{"compound": "ZrGe₂SiO₈", "space_group": "C2", "system": "(001) plane strained biaxially by +3%", "method": "SevenNet-l3i5 (machine-learned potential)", "E(ε) − E(0) [meV/atom]": 2.601, "avg. in-plane stress (+ = tension) [GPa]": 0.746}
{"compound": "TaLaCa₂O₆", "space_group": "Pmm2", "system": "at 2 gigapascals", "method": "MACE-MPA-0 (machine-learned potential)", "atomic volume [A^3/atom]": 17}
{"compound": "3C-silicon carbide", "system": "(111) plane strained biaxially by +3%", "method": "GFN1-xTB (tight binding)", "orientationally averaged effective hole mass (harmonic average) [m_0]": 0.757, "E(ε) − E(0) [meV/atom]": 29.43, "avg. in-plane stress (+ = tension) [GPa]": 13.26, "measured": "unstrained SiC (3C, F-43m): hole mass 0.45 m_e"}
{"compound": "Bi₄Sb₂Te₉", "space_group": "C2/m", "method": "r²SCAN+D4", "calculated band-gap energy [eV]": 0.3}
{"compound": "AlB2-type zirconium diboride", "space_group": "P6/mmm", "system": "uniaxially strained by +2.4% along [112̄0]", "method": "r2SCAN", "lowest zone-center optical phonon frequency (negative if imaginary) [cm^-1]": 437.7}
{"compound": "InBAsSb", "space_group": "Pmm2", "method": "LDA", "mean density of states in a window of roughly ±0.2 eV centred on E_F [states/eV per atom]": 0.475, "average band velocity magnitude at E_F [10⁵ m/s]": 6.675}
{"compound": "AlCuNi", "space_group": "P3m1", "method": "EAM (force field)", "remark": "doubtful: it relaxed to a cell whose proportions differ from the given one's by over 8%", "lowest zone-center optical phonon frequency (negative if imaginary) [cm^-1]": 83.77}
{"compound": "Sn₃Mg₃S₅Se", "space_group": "P3m1", "method": "PET-OMAD-S (machine-learned potential)", "remark": "without LO-TO splitting", "ω_max(Γ) [cm^-1]": 323}
{"compound": "Bi₃Se₄", "system": "freestanding sheet", "method": "WC", "mean density of states in a window of roughly ±0.2 eV centred on E_F [states/eV per atom]": 0.334}
{"compound": "VBiAs₂Cl₂", "space_group": "Pm", "method": "optB88-vdW+U", "magnetic moment [μB/atom]": 0.4}
{"compound": "IrNiCl₆", "space_group": "C2", "method": "LDA", "atomic volume [A^3/atom]": 19}
{"compound": "InSc₂YN₄", "space_group": "I4̄m2", "system": "(001) in-plane biaxial strain of +1.5%, no out-of-plane cell relaxation", "method": "r2SCAN", "avg. NN distance r_NN [Å]": 2.263, "shortest Y nearest-neighbour distance [Å]": 2.365, "maximum first-shell Y–neighbour separation r_max [Å]": 2.403}
{"compound": "yttrium niobate (YNbO₄)", "space_group": "P2₁/c", "method": "PBE", "remark": "doubtful", "electron effective mass m* [m_0]": 0.67}
{"compound": "Ag₃RbO₂", "space_group": "P3̄m1", "method": "PBE+D3", "electron effective mass m* [m_0]": 1.48}
{"compound": "BaSb₂", "space_group": "P2₁/m", "system": "uniaxially strained by -2.4% along [001]", "method": "PET-MAD-S 1.6 (machine-learned potential)", "remark": "doubtful: it relaxed to a cell whose proportions differ from the given one's by over 8%", "atomic volume [A^3/atom]": 36}
{"compound": "WMo₃S₈", "space_group": "Imm2", "method": "r2SCAN", "calculated direct band gap [eV]": 1.666}